DFT-r2SCAN gives CoPt intermetallic in Cmcm a Co 3d contribution to N(E$_F$) in states per eV per Co atom of 0.74 and a Pt 5d contribution to N(E$_F$) in states per eV per Pt atom of 0.29.
DFT-r2SCAN gives La$_2$Sn intermetallic in Pnma an imaginary part of the interband dielectric function at 3 eV of 14 and an imaginary part of the interband dielectric function at 5 eV of 7.1.
DFT-r2SCAN predicts that CrRuP$_2$ (chromium ruthenium phosphide) in Cmc2$_1$ has an E$_f$ of -0.59 eV per atom.
r2SCAN shifted to the HSE06 gap gives KLiMgS$_2$ (potassium lithium magnesium sulfide) in I$\bar{4}$m2 an energy at which direct absorption first reaches 1 per micrometre of 4.45 eV, a computed absorption edge offset above E$_g$ of 0.28 eV, an energy at which direct absorption first reaches 10 per micrometre of 5.29 eV, a direct contribution to the absorption coefficient at 589 nm of 0.00 per μm and an ideal solar cell efficiency for a 0.5 μm thick absorber with direct absorption only of 0.0 %.
DFT-r2SCAN predicts that Y$_3$Mg$_3$Rh$_2$Au intermetallic in P$\bar{6}$2m has a DOS at E$_F$ with SOC of 0.58 per eV per atom.
r2SCAN+rVV10 gives Rb2AgLuCl6 in Fm-3m an E$_f$ of -2.15 eV per atom.
DFT-r2SCAN gives MgZn$_2$Ga$_6$ intermetallic in C2/c a volume per atom of 18.0 Å^3/atom.
DFT-r2SCAN gives La$_2$Rh$_4$CuSb$_3$ (lanthanum rhodium copper antimonide) in P$\bar{4}$m2 a (ρλ)_max (worst transport axis) of 57.7 ×10⁻¹⁶ Ω m².
r2SCAN+U predicts that Ac$_2$NbVO$_6$ (actinium niobium vanadium oxide) in R$\bar{3}$ has a shortest Nb–O bond length of 2.05 Å, a shortest V–O bond length of 2.11 Å and a shortest Ac–O bond length of 2.54 Å.
DFT-r2SCAN gives Sr$_2$Pd$_3$AgZn$_4$ intermetallic in P$\bar{4}$m2 a bandwidth of hyperbolic dispersion of 0.00 eV and a ⟨ε$_2$^inter⟩ (800–2500 nm) of 40.
r2SCAN+rVV10 gives Ba$_3$Bi$_2$ intermetallic in R$\bar{3}$c a DOS effective mass m$_d$* of the conduction band of 0.20 m₀, an effective DOS N$_c$ (T = 300 K) of 2.3e+18 cm^-3, an energy difference between the first and second conduction bands of 0.94 eV, a m$_h$* of 1.5 m₀, a hole DOS effective mass of 5.4 m₀ and a N$_v$ at room temperature of 3.2e+20 cm^-3.
DFT-r2SCAN gives PtCu$_9$Au$_2$ intermetallic in P4/mmm a reflectance at a wavelength of 450 nm of 57 %, a reflectance at a wavelength of 550 nm of 65 %, a reflectance at a wavelength of 633 nm of 70 % and a reflectance at a wavelength of 650 nm of 70 %.
DFT-r2SCAN gives LiMgAlF6 in P321 an electron eff. mass (ab plane) of 0.58 m₀ and an electron effective mass along c of 0.59 m₀.
DFT-r2SCAN gives the 193Ir Mössbauer spectrum of Y4Mg3Ir in P4/mmm an isomer shift at Ir nuclei with respect to a metallic Ir absorber of 1.67 mm/s.
DFT-r2SCAN predicts that G-phase Zr$_6$Co$_7$Al$_{16}$ has a B$_0$ of 138 GPa.
r2SCAN+U+rVV10 predicts that K$_3$Na$_3$MnI$_8$ (potassium sodium manganese iodide) in R$\bar{3}$m has a largest local spin moment inside an integration sphere of 4.68 μ_B.